Calculated properties

## O vacancy near the interface of HfO2/SiO2 on the Si(001) substrate, a-SiO2, 0.1 Å from interface 1 = upper Si(001) surface in contact with SiO2
TASK results
remark: one site in one model; shallow levels aren't counted
Fermi-level-independent charge state within the band gap of Si: 0.00 e